Simulation summary

Task: estimate the SevenNet-l3i5 (machine-learned potential) result for stishovite (silica).
Answer: total energy with respect to the Ama2 structure 198.3 meV atom⁻¹

Task: estimate the DFT-PBEsol result for B2 W0.5Mo0.5 (remark: doubtful: it includes the strain energy of another functional's geometry).
Answer: total energy with respect to the Ama2 structure -96.20 meV atom⁻¹